Computed values

Calculations on Ca2NpS4 [Pbam] with HSE06 yield a theoretical band gap of 2.45 eV.